Q: What does r2SCAN+D3(BJ)-ATM give for monoclinic SrLaO4 (space group #8)?
A: The average DOS within approximately ±0.2 eV of the Fermi level is 1.169 states/eV per atom.